Computed values

orthorhombic MgGeN2 in Pna21, Au substituting for Mg, 1 in 8 | r²SCAN+rVV10 | net spin moment of the cell 1 μB | largest spin moment on one atom 0.312 μB
Zn$_4$RhSc in F-43m, V$_{Rh}$[0], supercell of 24 atoms | HSE06 (remark: doubtful) | net spin moment of the cell 0.250 μB | largest spin moment on one atom 0.056 μB
VZrO$_4$F in C2/m, Zr$_{V}$[0], supercell of 28 atoms | LDA | net spin moment of the cell 1 μB | largest spin moment on one atom 0.439 μB
ZnCaSbH in R3m, Sn$_{Sb}$, doped with 12.5% tin | GGA-PBEsol (remark: doubtful) | net spin moment of the cell 0.371 μB | largest spin moment on one atom 0.061 μB
InNaCs$_2$H$_6$ in Fm-3m, Sr$_{Cs}$, 1/8 substitution | TPSS (remark: doubtful) | net spin moment of the cell 0.001 μB | largest spin moment on one atom 0.000 μB
YAcNa$_2$S$_4$ in P2/m, V$_{Ac}$[0], supercell of 32 atoms | AM05 | net spin moment of the cell 2.999 μB | largest spin moment on one atom 0.255 μB
InLiRb$_2$F$_6$ in Fm-3m, V$_{In}$[0], supercell of 40 atoms | optB88-vdW | net spin moment of the cell 3 μB | largest spin moment on one atom 0.373 μB
CN in Pnnm, Ga$_{C}$, 1/32 substitution | LDA | net spin moment of the cell 0.925 μB | largest spin moment on one atom 0.155 μB
Ge$_4$Si$_7$C in R3, V$_{Si}$[0] (site 3 of 5), supercell of 24 atoms | LDA (remark: doubtful: the moment doesn't fit the electron count, so bands are partly filled on this k-mesh) | net spin moment of the cell 0.509 μB | largest spin moment on one atom 0.260 μB
CsBeBr3 in Cmc21, Se substituting for Br (next to 2 Be), 1 in 18 | GGA-PBEsol | net spin moment of the cell 1.001 μB | largest spin moment on one atom 0.438 μB
Bi$_2$Si$_3$O$_9$ in P6$_3$/m, Sr$_{Bi}$, 1/4 substitution | r²SCAN+D3(BJ) | net spin moment of the cell 1 μB | largest spin moment on one atom 0.166 μB
K3Ni2F7 in I4/mmm, neutral F vacancy (site 2 of 3), 24-atom cell | r²SCAN-L (remark: not the ground state) | net spin moment of the cell 7 μB | largest spin moment on one atom 1.749 μB